Task: estimate the DFT (r2SCAN) result for the CaMgSi (101) surface [Pnma, No. 62].
Answer: surface energy 0.9 J/m²

Task: estimate the DFT (r2SCAN) result for the ThMgC (111) surface [P4/nmm, No. 129].
Answer: surface energy 1.1 J/m²

Task: estimate the DFT (r2SCAN) result for the chalcopyrite-type ZnGeP2 (110) surface.
Answer: surface energy 0.9 J/m²

Task: estimate the DFT (r2SCAN) result for the (130) surface of Ti3Se4 [Cmm2] (remark: perhaps lowered by a distortion).
Answer: surface energy 0.5 J/m²

Q: What does r²SCAN+rVV10 give for the (130) surface of BaCaMgAs2 [Cmc21]?
A: The surface energy is 0.8 J/m².

Task: estimate the DFT (r2SCAN) result for the (102) surface of SrZnO2 [Pnma].
Answer: surface energy 1.2 J/m²

Task: estimate the DFT (r2SCAN) result for the (150) surface of Mn3Al2B2 [Cmmm].
Answer: surface energy 2.2 J/m²

Q: What does r²SCAN+rVV10 give for the Sc3SiTe2 (131) surface [C2/m, No. 12]?
A: The surface energy is 0.7 J/m².